{"compound": "Ba3Er4O9", "space_group": "R32", "method": "DFT-r2SCAN", "mean Ba Bader volume [Å³]": 25.2, "mean Er Bader volume [Å³]": 12.9, "mean O Bader volume [Å³]": 15.3}